Calculations on neutral He_i in tetragonal Hf5In (P4/mmm) (24-atom simulation cell) with r²SCAN yield a greatest distance moved by any host atom of 0.187 Å.

With r²SCAN+rVV10, we obtain for Cr substituting for Nb in Sr2AlNbO6 (Fm-3m) (1 in 4) a substitutional energy of 4.85 eV.

Calculations on a (001)-cut slab of silver ferrite (AgFeO2) (ca. 10 Å thick, in the ordered crystal's own setting, outermost Ag sites occupied by Cu) with HSE yield a density of states within about 0.2 eV of the Fermi energy of 0.056 states/eV per atom, a spin polarisation near the Fermi level of 96.39 % and a max. atomic spin moment ms of 3.974 μ_B.

With r²SCAN+D3(BJ), we obtain for tetragonal V3W2Al (P4/mmm) a density of states within about 0.2 eV of the Fermi energy of 0.708 states/eV per atom.

Calculations on trigonal Na6OTe2(10-10) (P-3m1) (film 17.6 angstroms in thickness) with r²SCAN yield an electron affinity (EA) of 2.92 eV.

Calculations on monoclinic KCaBrI2 (P21/m) with GGA-PBEsol yield a calculated bandgap energy of 3.76 eV.

Calculations on monoclinic Y2LuScS6 (C2/m) with optPBE-vdW yield a ΔEf of -2.24 eV atom⁻¹.

Calculations on a neutral O interstitial in MgMnCo3O8 (C2) (26-atom cell) with GGA-PBEsol yield a greatest distance moved by any host atom of 0.576 Å.

With BEEF-vdW, we obtain for the (110) surface of Rh3Cu7 (C2/m) (10.5 Å film) (remark: doubtful: it includes the strain energy of another functional's geometry) a γ_surf of 1.71 J m⁻².

With r²SCAN, we obtain for orthorhombic Ag2ClF2(0 0 1) (Fddd) (film 4.7 angstroms in thickness) a γ_surf of 0.31 J m⁻².

Calculations on Ru_Sb in a sheet of AgSbGa2S5 (substituted fraction x = 1/4) with r²SCAN (remark: doubtful) yield a net magnetic moment of the simulation cell (spin only) of 0.970 μ_B.

With r²SCAN, we obtain for orthorhombic TiIr5 (Cmmm) an atomic volume of 14.3 Å3/atom.

Calculations on Ga_Sn (8-fold site) in tetragonal BaPtSn3 (I4mm) (substituted fraction x = 1/15) with r²SCAN yield a density of states within about 0.4 eV of the Fermi energy of 0.339 states/eV per atom.

With r²SCAN, we obtain for P_O in rhombohedral CsRbSn2O3 (R-3m) (substituted fraction x = 1/12) (remark: doubtful) a net magnetic moment of the simulation cell (spin only) of 0.333 μ_B and a max. atomic spin moment ms of 0.154 μ_B.

Calculations on rhombohedral Rh3In4 (R-3m) with vdW-DF-cx yield a calculated bandgap energy of 0.00 eV.

Calculations on the (0001) surface of Te (P3121) (7.9 Å film) with GGA-PBEsol yield a γ_surf of 0.75 J m⁻².

With PET-OMat-S (machine-learned potential), we obtain for a neutral Ga vacancy (8-fold site) in FeCo4Ga3 (R-3m) (32-atom cell, from the pure elements) an energy of formation of 2.05 eV.

Calculations on a neutral Ga vacancy in FeNi6Ga (P4/mmm) (32-atom cell, from the pure elements) with r²SCAN yield an energy of formation of 2.85 eV.

Calculations on Zr4BTe4 (C2/m) with GGA-PBEsol yield a density of states within about 0.2 eV of the Fermi energy of 0.354 states/eV per atom, a VRH shear modulus G of 49.13 GPa, a VRH Young's modulus of 117.7 GPa, a Poisson's ratio (Hill) of 0.198, a longitudinal wave speed cL in a polycrystal of 4.315 km/s and a S-wave velocity of the polycrystalline material of 2.649 km/s.

Calculations on a neutral Pd-on-Ge antisite in Ca3PdGa3Ge2 (P31m) (54-atom cell, from the pure elements) with r²SCAN yield an energy of formation of -0.27 eV.

With HSE12, we obtain for MgHfSn2 (R-3m) a calculated bandgap energy of 0.00 eV.

With LDA, we obtain for Ag_Pd (site 3 of 4) in tetragonal Pd9NiIn2 (P4/mmm) (substituted fraction x = 1/18) (remark: doubtful: it includes the strain energy of another functional's geometry) a substitutional energy of 0.35 eV.

Calculations on monoclinic ordered Al0.75In0.25P0.25Sb0.75 (Pm) with r²SCAN yield an excess enthalpy over a mechanical mixture of R3m Al4PSb3 and R3m In4PSb3 of -5.584 meV/atom.

Calculations on neutral V_Cr (site 1 of 2) in rhombohedral Cr4BiSe8 (R-3m) (26-atom supercell, referenced to the pure elements) with MACE-MPA-0 (machine-learned potential) yield an energy of formation of 1.11 eV.

Calculations on orthorhombic K2PdTe2 (Cmc21) with r²SCAN yield a bulk modulus B0 of 24 GPa.

Calculations on a (100)-cut slab of Mg4PdAl (thickness ~10 Å, Ag replacing the outermost Mg atoms) with HSE (remark: doubtful) yield a density of states within about 0.2 eV of the Fermi energy of 0.291 states/eV per atom.

With HSE, we obtain for monoclinic CdGePAs(0 1 0) (Cc) (film 4.1 angstroms in thickness) an avg. NN distance rNN of 2.358 Å, a separation of the film's two opposite outermost atomic planes of 3.278 Å and a minimum nearest-neighbour distance of 2.235 Å.

With GGA-PBEsol, we obtain for monoclinic ZnInGeAs3(0 1 0) (Cm) (film 6.1 angstroms in thickness) an electron affinity (EA) of 4.79 eV.

With TM, we obtain for Sn_Nb in cubic barium aluminum niobate (Ba2AlNbO6) (Fm-3m) (substituted fraction x = 1/4) (remark: doubtful) a net magnetic moment of the simulation cell (spin only) of 0.001 μ_B and a max. atomic spin moment ms of 0.000 μ_B.

Calculations on Au substituting for Rh (site 2 of 3) in Sr2MgRh4As3 (C222) (1 in 12) with GGA-PBEsol yield a density of states within about 0.4 eV of the Fermi energy of 0.579 states/eV per atom.

With rSCAN, we obtain for neutral Ne_i in hexagonal HfZr6In (P-6m2) (24-atom simulation cell) a density of states within about 0.4 eV of the Fermi energy of 0.875 states/eV per atom.

Calculations on orthorhombic Na2AuCoO4(0 1 0) (Amm2) (film 7.2 angstroms in thickness) with GGA-PBEsol (remark: not the ground state) yield a calculated bandgap energy of 0.00 eV.